Simulation summary

[HSE] Cs2BaSn2Te4 (space group C2/m, no. 12), neutral point defect Ba_i, vs. pure elements, 27 atoms/cell: energy of formation = -0.53 eV